First-principles data

Pd4Ni2Sn2Ge (Pm) by PBEsol → D(E) averaged from about 0.4 eV below to about 0.4 eV above E_F 0.367 states/eV per atom
Sn2Si5 (R3m) by PBEsol → D(E) averaged from about 0.4 eV below to about 0.4 eV above E_F 0.082 states/eV per atom
tungsten mononitride (P63mc), nitrogen-site oxygen, on 1 of 18 sublattice sites by PBEsol → D(E) averaged from about 0.4 eV below to about 0.4 eV above E_F 0.633 states/eV per atom
ζ′-Au5Sn by PBE (remark: doubtful) → D(E) averaged from about 0.4 eV below to about 0.4 eV above E_F 0.245 states/eV per atom